Calculated properties

We ran r2SCAN meta-GGA on the (110) face of Ti3S (No. 63) (9.4 Å thick film) and found that its N(E) within ~0.2 eV of E_F is 0.748 states/eV per atom.
We ran GAM on the (100) face of AlGa2Mn3 (No. 65) (7.6 Å thick film) (remark: doubtful: it includes the strain energy of another functional's geometry) and found that its surface energy is 1.51 J/m^2.
We ran DFT (PBEsol) on a neutral Cu-on-Mn antisite in stannite-type CuMn2InSe4 (I-42m) (32-atom cell, from the pure elements) and found that its E_f is 0.37 eV.
When the (11-20) surface of BaTiF6 (R-3m) (3.7 Å film) is calculated with HISS+SOC, the conduction band minimum below the vacuum level is 3.30 eV.
When the (001) face of scandium sesquisulfide (No. 70) (21.8 Å thick film) is calculated with DFT-LDA (remark: doubtful: it includes the strain energy of another functional's geometry), the surface energy is 0.69 J/m^2.
We ran r2SCAN meta-GGA on a neutral tantalum-on-indium antisite defect in indium tantalate (No. 30) (simulation box of 24 atoms) and found that its average displacement of first-nearest-neighbor atoms away from the defect site is -0.101 Å and its maximum change in position of a host atom is 0.166 Å.
When the (100) face of SnPbSe2 (No. 129) (6.5 Å thick film) is calculated with HISS, the calculated direct gap E_g,dir is 1.115 eV.
We ran HISS on the (110) face of Al4Ni (No. 139) (3.9 Å thick film) and found that its work function Φ is 4.55 eV.